Calculated properties

r²SCAN gives AlB3N2P2 [#156] ((0001)-plane biaxial strain: -2.4%) a density of states within about 0.2 eV of the Fermi energy of 0.160 states/eV per atom.

GGA-PBEsol gives infinite-layer CaCuO2 a density of states within about 0.4 eV of the Fermi energy of 0.184 states/eV per atom.